First-principles data

- Cl-terminated Si(100)-(2×1) (one Cl per dimer atom), surface Si atom (bonded to 3 Si, and to C of the adsorbate; 1.9 Å below the adsorbate-free surface's top heavy atom) beside reacted AlMeCl2 (split into AlCl3 (with Cl from the slab, with no bond to the surface) and CH3 (on Si)), at a coverage of 0.85/nm²: PBEsol ΔSCF on r2SCAN+rVV10 geometries (remark: its lab check passed, but had no case like this; other products may be lower) core-level Si 2p3/2 binding energy (from the vacuum level of the adsorbate-free surface, calibrated to one measured line) 105.26 eV, core-level Si 2p3/2 binding-energy shift (relative to the substrate's own line) 0.25 eV
- 4H-SiC (P6_3mc, hexagonal), Tc dopant on a Si site, 4H polytype, charge +1, spin 1, on the quasi-cubic site of Si, about C3v symmetry, nucleus: Si with 4 C at 1.88 to 1.90 Å, 3.15 Å from the atom with the most spin, mean of 9 alike: PBEsol on HSE06 geometries (remark: the isotropic part lacks core polarization) isotropic ²⁹Si hyperfine coupling a -21.3 MHz, axial ²⁹Si hyperfine coupling b (A∥ = a + 2b) -2.12 MHz
- the reaction MoO2(acac)2(g) + 1/3 H2O(g) → Mo(s) + 19/3 CO(g) + 11/3 CH4(g), acac: acetylacetonate: r2SCAN+rVV10//rev-vdW-DF2 (remark: this method missed its lab check, putting depositions too far uphill) electronic reaction energy 7.67 eV, reaction free energy with each gas at 1 bar (200 °C) 0.72 eV, reaction free energy with each gas at 1 bar (300 °C) -0.58 eV, reaction free energy with each gas at 1 bar (400 °C) -1.87 eV
- breaking of the Ga-As bond in a cluster model of GaAs, GaCl2(H2O)-AsH2, on reaction with HBr in the aqueous phase, reactants plus 3 explicit H2O, preformed etchant complex conc. 1 M, incoming group attaches to the metal first: ωB97M-V/C-PCM//B3LYP-D4 (remark: this method missed its lab check; the metal has fewer neighbors than in many solids, so may react far more easily than its film; the metal may hold too few waters; ωB97M-V's barriers on metals are below measured ones) Gibbs energy barrier at 25 °C (largest rise from the reactants or any minimum reached first) 48.7 kJ/mol, log10 of the Eyring rate per bond in s⁻¹ (25 °C, 1 mol/L of preassociated etchant) 4.3
- gaseous FeS, name: iron monosulfide: binary-encounter-Bethe (BEB) theory on Hartree-Fock orbitals with an ωB97M-V threshold (remark: not checked against measurements) total electron-impact ionization cross section at 70 eV 8.21 Å², total electron-impact ionization cross section at 100 eV 7.68 Å², total electron-impact ionization cross section at 200 eV 5.96 Å², total electron-impact ionization cross section at 500 eV 3.56 Å², total electron-impact ionization cross section at 1000 eV 2.20 Å²
- perovskite (SrZrO3)_8 cell with Y occupying 2 of the Sr positions and 1 more left vacant, most stable configuration found, stress-free, Pm symmetry, pseudocubic setting (a ≤ b ≤ c): PBEsol on r2SCAN+rVV10 geometries (remark: not checked against measurements) mean Born effective charge of Y along a 3.87 e, mean Born effective charge of Y along b 3.60 e, mean Born effective charge of Y along c 3.70 e, mean Born effective charge of Sr along a 2.43 e, mean Born effective charge of Sr along b 2.45 e, mean Born effective charge of Sr along c 2.55 e
- NF3 adsorbed on bare Cu2O(111), coverage 0.81 per nm², intact: r2SCAN+rVV10 (remark: at best metastable, as a reacted form is lower in r2SCAN+rVV10) deformation energy of the surface 0.26 eV, deformation energy of the adsorbate 0.00 eV, interaction energy of the deformed adsorbate and surface -0.89 eV, nonlocal dispersion term of the adsorption energy -0.22 eV, zero-point energy change on adsorption 0.02 eV, highest harmonic wavenumber of the adsorbate 922 cm-1
- individual copper adatom on a two-monolayer pseudomorphic silver film on Pt(111): transition-state theory on PBEsol (remark: not checked against measurements; the added element's arrangement is assumed; only a scale, as the barrier is under 3 kT) rate per path of hopping in the easiest direction (25 °C) 1.7e+11 s⁻¹, rate per path of hopping in the easiest direction (100 °C) 2.7e+11 s⁻¹, rate per path of hopping in the easiest direction (250 °C) 4.8e+11 s⁻¹, rate per path of hopping in the easiest direction (400 °C) 6.6e+11 s⁻¹
- a shorted capacitor of wurtzite Al0.67Sc0.33N (0001) between Mo(110) electrodes, 8 cation planes thick, ordered alloy with zigzag chains of the rarer cation, bcc Mo strained to fit the film, single domain, with Y in place of all the outermost cations at its top interface, polarized away from the top interface: HSE06 band edges on the r2SCAN+rVV10 line-up (remark: this method missed its lab check; carriers spilled into the film in r2SCAN+rVV10, so barriers and fields reflect a pinned band edge, not the interface) electron barrier (interface that the polarization points away from) -0.10 eV, electron barrier (interface that the polarization points toward) 1.92 eV, hole barrier (interface that the polarization points away from) 4.41 eV, hole barrier (interface that the polarization points toward) 2.39 eV
- Ga vacancy with extra H near the interface of a-HfO2 deposited on a-InGaZnO4, 1.0 Å into the a-InGaZnO4 from interface 1: DFT-r2SCAN (remark: one site in one model; shallow levels aren't counted; the defect moves or rebonds away from this site; includes a wider rearrangement of the stack; a broken-symmetry spin state; its depth differs with its charge) stable charge with the Fermi level at the VBM of amorphous InGaZnO4 4 e, stable charge with the Fermi level at the CBM of amorphous InGaZnO4 -2 e
- tetragonal (P42/nmc) ZrO2 with Al on 12.5% of the cation sites and compensating vacancies on 3.12% of the O sites, clamped to the polar phase's (111) plane at +2% biaxial strain, in its own lowest orientation, one quasi-random Zr28Al4O62 cell: r2SCAN+rVV10 (remark: this method missed its lab check; the polar phase is strongly distorted; the tetragonal cell is distorted, and is tetragonal only on average) energy relative to the polar Pca21 film -21.0 meV per formula unit
- the aqueous cleavage of the Si-Si bond of Si(OH)-Si at a corner of a ten-atom cage cut from silicon and capped with H, as on a (111) face (a cluster model of silicon) by OH⁻, 3 further explicit waters, etchant at 1 mol/L, associative path: PBE0-D3(BJ)/SMD//B3LYP-D4 (remark: this method missed its lab check; the change with temperature is unreliable) log10 of the Eyring rate per bond in s⁻¹ (80 °C, 1 mol/L of etchant) 3.0
- pristine (111) facet of bixbyite-phase In2O3, etch step SOCl2(g) → Cl (on 2 In) + SOCl (on 1 In and 1 O), with the surface's In-O parted (SOCl2 breaking its S-Cl bond), supercell cross-section 1.78 nm²: HSE06-D3(BJ)//r2SCAN+rVV10 (remark: not checked against measurements) activation barrier (from the adsorbed state) 0.30 eV, transition-state energy (relative to the separated reactants) -0.72 eV, reverse barrier 2.35 eV
- the reaction SiCl2I2* → SiClI2* + Cl* on Si-terminated ZrSi2(021) (axes c < a < b): harmonic transition-state theory on RPBE//rev-vdW-DF2 (remark: the path may rise further; only an estimate, as no saddle converged; the reactant is unbound in this method, so this means little) log10 of the forward rate constant in s⁻¹ (200 °C) 11.4, log10 of the forward rate constant in s⁻¹ (300 °C) 11.5, log10 of the forward rate constant in s⁻¹ (400 °C) 11.5
- amorphous In-Ga-Zn-O (In:Ga:Zn = 10:1:1), O atom (bonded to 3 In; 2.38 Å from the defect) at an O vacancy with one H 2.3 Å away (charge -1; as H on metal; the missing O was bonded to 3 In; the metals nearest to the vacant site are In at 1.5 Å, In at 1.9 Å, In at 2.3 Å, In at 3.1 Å and In at 3.5 Å): LAK on r2SCAN geometries (remark: such values missed their lab check; a learned potential made the glass; it may ionize in a larger cell; metals trap two of the electrons, and in HSE06 such forms are almost never as stable as charge +1) quadrupole coupling C_Q of ¹⁷O 5.00 MHz
- ZrSiO4 (I4_1/amd, tetragonal), complex formed by an O-site vacancy and a La dopant on a Zr site, lowest-energy configuration for each charge state: DFT-HSE06 (remark: the supercell may bias an open shell's anisotropy; not checked against measurements) slope of the formation energy with tensile biaxial strain in the (001) plane (charge -2, Fermi level at the valence band top) -192 meV/%, slope of the formation energy with tensile strain under uniaxial stress along [100] (charge -2, Fermi level at the valence band top, minimum over orientations) -132 meV/%, slope of the formation energy with tensile strain under uniaxial stress along [100] (charge -2, Fermi level at the valence band top, maximum over orientations) -52 meV/%
- GB diffusion of Ge in the Σ5 (210)[001] symmetric tilt GB of fcc Rh: RPBE (remark: the same calculation in r2SCAN missed its lab check) migration barrier of the pair of substitutional Ge and a vacancy on Rh sites (along [001]) 0.93 eV, migration barrier of the pair of substitutional Ge and a vacancy on Rh sites (along [1-20]) 1.41 eV, migration barrier of the Ge interstitial or interstitialcy (along [001]) 1.04 eV
- isolated In adatom on the clean, W-terminated WC(0001) surface: RPBE (remark: the same calculation in r2SCAN+rVV10 missed its lab check on barriers) hopping diffusion barrier in the easiest direction 0.039 eV
- a-InGaZnO (In:Ga:Zn = 1:3:6) with one O atom replaced by F, where the removed O had bonds to Ga (1.85 Å), Zn (1.96 and 2.05 Å) and In (2.63 Å): DFT-HSE06 (remark: a learned potential made the glass; not checked against measurements; one site in one model) Fermi level, counted upwards from the conduction band minimum, at which the ion takes two electrons and parts into a neutral O vacancy and a distant ion (charge +1) 0.37 eV
- MgCp2 adsorbed on aminated monoclinic HfO2(001), with 3.8 bridging NH2 and 3.8 bridging OH per nm², coverage 0.95 per nm², intact: r2SCAN+rVV10 (remark: partly dissociated, with a bond stretched by over 18%; the surface is metastable, as it has a lower form) deformation energy of the surface 0.38 eV, deformation energy of the adsorbate 1.48 eV, interaction energy of the deformed adsorbate and surface -2.89 eV, nonlocal dispersion term of the adsorption energy -0.72 eV
- V_O defect in amorphous In-Ga-Zn oxide, In/Ga/Zn = 5/1/3, model 2 (168 atoms/cell): DFT-r2SCAN (remark: a learned potential made the glass; not checked against measurements; corrected for the glass's own relaxation) long-range migration barrier from the deepest site (charge +2) 1.35 eV
- cubic CdTe, complex formed by a Cd-site vacancy and a Na dopant on a Cd site, lowest-energy configuration for each charge state: DFT-HSE06 (remark: the pair may not be bound; not checked against measurements) transition level above valence band (-1/-3) 1.12 eV
- ZB InP, complex formed by a Sn dopant on an In site and a P-on-In antisite defect, charge +1, Cs symmetry, local vibrational mode: the 8th highest of 11, mostly of atoms other than the defect's P, in a phonon gap: DFT-r2SCAN (remark: its lab check passed, but had no case like this) harmonic wavenumber 266 cm-1
- bimolecular oxidative-addition reaction between W(CO)5(g) and HBr(g) producing WHBr(CO)5(g): transition-state theory with Eckart tunneling on CCSD(T)//ωB97X-D3(BJ) (remark: the same calculation in ωB97M-V missed its lab check on rates; in ωB97M-V at 300 °C it's limited by collisions, so only an upper bound; part of the path wasn't followed, so the barrier may be higher; overstated, as the saddle lies below the reactants; may be far slower at low pressure; its basis overbinds saddles with such heavy atoms, so the barrier is probably too low) log10 of the rate constant in cm³ molecule⁻¹ s⁻¹ (100 °C, high-pressure limit) -9.6, log10 of the rate constant in cm³ molecule⁻¹ s⁻¹ (200 °C, high-pressure limit) -9.5, log10 of the rate constant in cm³ molecule⁻¹ s⁻¹ (300 °C, high-pressure limit) -9.5, log10 of the rate constant in cm³ molecule⁻¹ s⁻¹ (400 °C, high-pressure limit) -9.5
- HfZrO4 (Pc, monoclinic), complex formed by an Y dopant on a Zr site and a Ti dopant on a Hf site, polar orthorhombic phase, Hf and Zr in alternate (001) planes, charge 0, spin 1/2, about C1 symmetry, nucleus: O with 2 Hf at 2.07 to 2.12 Å, 1 Zr at 2.21 Å and 1 Y at 3.02 Å, 2.78 Å from the atom with the most spin: DFT-HSE06 (remark: a lower, rearranged state exists) net p spin on the atom (in its PAW sphere) 0.023 electrons
- normal-density amorphous SiO2 generated by bond switching, reaction Si-O + H2 → Si-H + H-O of one molecule with one Si-O bond, in the product, at one 1.64 Å Si–O bond picked for a low product, with the attacked Si bonded to 4 O, and the leaving O to 2 Si at 143° to the bond: r2SCAN+rVV10 (remark: the glass is a bond-switching model) Bader charge of the attacked Si 3.12 e, Bader charge of the leaving O -1.47 e, Bader charge of the molecule's attacking H -0.66 e, Bader charge of the transferred H 0.66 e
- β-Si3N4(0001) with 6.0 NH2 and 6.0 NH per nm², reaction N-SiH2(NEt2)* + NH2 → N-SiH2(NH2)* + NEt2 (ligand's substitution by a radical; following N-H* + SiH2(NEt2)2 → N-SiH2(NEt2)* + HNEt2; the grafted Si is bonded to one NH of the surface), 1.50 nm² cell: HSE06-D3(BJ)//r2SCAN+rVV10 with a ωB97M-V cluster correction (remark: not checked against measurements) activation barrier (from the start of the path) 0.32 eV, transition-state energy (relative to the separated reactants) 0.04 eV, reverse barrier (from the adsorbed products) 0.81 eV, overall barrier (largest rise from any state to a later one, desorption included) 0.32 eV
- rutile (TiO2), Ag dopant on a Ti site, charge -2, spin 1/2, about C2h symmetry, nucleus: O with 2 Ti at 1.87 to 1.92 Å and 1 Ag at 2.10 Å, 2.1 Å from the atom with the most spin, mean of 2 alike: r2SCAN on HSE06 geometries (remark: in a test radical the isotropic part was over 25% off the all-electron value) isotropic ¹⁷O hyperfine coupling a -56.7 MHz, axial ¹⁷O hyperfine coupling b (A∥ = a + 2b) -22.8 MHz
- the reaction Ru(acac)2(CO)2* → Ru(acac)(CO)2* + acac* on Ru(0001) precovered with 4.4 C2H5 per nm², 1.59 nm² cell, acac: acetylacetonate: harmonic transition-state theory on RPBE//rev-vdW-DF2 (remark: the layer rearranges into a higher form than its reference, and a lower one may exist; the search may have missed a lower arrangement of the layer; a lower path may have been missed; any barrier to entering the layer is left out; may be too fast, as any rise to the separated fragments isn't counted) log10 of the reaction probability per collision from the gas (300 °C, if the layer doesn't block it) -49.7
- surface reaction SiH3CH3* → SiH2CH3* + H* on silicon-terminated tetragonal MoSi2(112) precovered with 4.0 N(CH3)2/nm², cell cross-section 1.24 nm^2: r2SCAN+rVV10//rev-vdW-DF2 (remark: the same calculation in rev-vdW-DF2 missed its lab check on clean surfaces' barriers; the barrier may be too high, as the path starts above the reactants' lowest state; the saddle has no imaginary mode on a rigid slab; the barrier may be too low, as DFT didn't follow the whole path; it binds differently on the clean surface) energy of the transition state less that on the clean surface, both relative to the gas 0.60 eV
- splitting of SiH(OH)2-GeH3 (model cluster for SiGe) at its Si–Ge bond by the OH⁻ anion together with the N(CH3)4⁺ cation in aqueous medium, microsolvated by 3 additional H2O, c(preassociated etchant) = 1 mol/L, associative path: LC-ωPBE-D3(BJ)/SMD//B3LYP-D4 (remark: this method missed its lab check; ωB97M-V's barriers for Ge and SiGe are far above those from measured etch rates) Gibbs energy barrier at 25 °C (largest rise from the reactants or any minimum reached first) 45.1 kJ/mol, log10 of the Eyring rate per bond in s⁻¹ (25 °C, 1 mol/L of preassociated etchant) 4.9
- Pd2Si (P-62m, hexagonal), Os dopant on a Pd site, lowest-energy inequivalent site, rich limits bounded by the elemental phases or spontaneous vacancy formation, competing compounds not considered: RPBE on r2SCAN geometries (remark: not checked against measurements) solution energy (Pd-rich, Os from bulk Os) 1.45 eV, solution energy (Si-rich, Os from bulk Os) 0.46 eV